Simulation summary

At the r2SCAN level, an O atom (bonded to 2 In and 1 Zn; 3.50 Å from the defect) at an O vacancy holding one H (charge +1; as H on metal; the missing O was bonded to 1 In, 1 Ga and 1 Zn; nearest metals Ga at 1.5 Å, Zn at 2.4 Å, In at 3.3 Å, Zn at 3.4 Å and Zn at 3.4 Å) in low-density a-InGaZnO4 (ρ = 5.24 g/cm³) (remark: such values missed their lab check; a learned potential made the glass) shows a ¹⁷O NMR quadrupolar coupling parameter C_Q of 4.41 MHz and a quadrupolar asymmetry parameter η_Q of 0.41.